Crystal, Theory, Valence offset (film less substrate) [eV], Conduction offset (film less substrate) [eV]
rhombohedral lithium cobalt oxide (0001)/monoclinic nickel phosphorus trisulfide (001) heterostructure, r2SCAN+rVV10 with HSE06 band edges, 0.339, 1.60